With DFT (LDA), we obtain for a (001) rs-MgO/rs-CaO SL (2 and 2 cation planes in turn, stress-free, space group P4/nmm, pseudocubic axes a ≤ b, single domain at 0 K and fixed strain) (remark: not checked against measurements; r2SCAN+rVV10 misses the rise in permittivity seen in real (Be,Mg)O films) a dielectric constant perpendicular to the layers from a finite difference between ±1 MV/cm of 11.0, a change in cross-plane polarization from 0 to 1 MV/cm of 0.89 μC/cm² and an energy storage density (ESD) for a cross-plane field of 1 MV/cm of 0.44 J/cm³.
Calculations on H interstitial in amorphous In-Ga-Zn-O (In:Ga:Zn = 3:1:2) (charge: -1, H–Zn bond: 1.63 Å, H–In bond: 2.10 Å, nearest O to H: 2.54 Å) with DFT-r2SCAN (remark: a learned potential made the glass; this method's wavenumbers just missed their lab check) yield a maximum harmonic vibrational wavenumber of H of 1528 cm-1 and a Bader charge of H of -0.44 e.
Calculations on Hf on Al's site in Al7BN8 (Cm) (an ordered alloy, on the 4b site with 4 N neighbours at a mean 1.90 Å) with DFT-HSE06 yield a d_min(Hf–N), q = +1 of 1.99 Å, a magnitude of the Hf displacement from its lattice site for defect charge +1 of 0.10 Å, a d_min(Hf–N), q = 0 of 2.04 Å, a magnitude of the Hf displacement from its lattice site for defect charge 0 of 0.14 Å, a d_min(Hf–N), q = -1 of 2.05 Å and a magnitude of the Hf displacement from its lattice site for defect charge -1 of 0.16 Å.
Calculations on GaCl⁻ formation from gaseous GaCl(PH3) by electron-induced dipolar dissociation with loss of PH3⁺ with B2GP-PLYP-D3(BJ)//ωB97X-D3(BJ) (remark: not checked against measurements) yield a reaction threshold energy from thermochemistry at 0 K of 9.69 eV.
Calculations on the first transition state in the aqueous oxidation of the Si-Si bond of Si(OH)2F-SiH3 (a cluster model of silicon) by peracetic acid (3 further explicit waters, etchant at 1 mol/L, multistep oxidation; at this point: Si-O forms and 2 H transfers) with ωB97M-V/SMD//B3LYP-D4 yield a Si-Si Wiberg bond order (bond to the leaving group) of 0.88, an IAO atomic charge at the Si centre of 1.54 e, a q_IAO(leaving Si) of 0.28 e and a Wiberg bond order of the Si–O bond being formed of 0.37.
Calculations on a surface Al atom (bonded to 5 O, and to F of the adsorbate; 1.9 Å below the adsorbate-free surface's top heavy atom) beside intact adsorbed XeF2 on amorphous Al2O3 with 7.2 OH per nm² (coverage 0.90 per nm²) with r2SCAN+rVV10 (remark: one small patch, and a learned potential made the glass; the surface is metastable, as it has a lower form; at best metastable, as a reacted form is lower) yield a length of the shortest aluminum–oxygen bond of 1.82 Å, an Al-O bond length (max) of 2.09 Å and a r(Al_surf–F_ads) of 1.94 Å.
Calculations on the gas-phase reaction AlH2I → AlH + HI with rev-vdW-DF2//ωB97M-V (remark: the same calculation in ωB97M-V missed its lab check on main-group barriers; the saddle lies below the separated products) yield a single-step activation enthalpy at 298 K of 207.2 kJ mol⁻¹.
Calculations on the band of the symmetric C-H stretch of CH3 bonded to C (one mode per cell) at the reacting site after the step O-H* + Si(nPr)(OMe)3 → O-Si(nPr)(OMe)2* + MeOH on amorphous SiO2 with 4.1 OH/nm² (cell area 1.5 nm²) with rev-vdW-DF2 (remark: one small patch, and a learned potential made the glass; the product may have lower forms) yield an average length of the bonds undergoing the stretching vibration of 1.102 Å.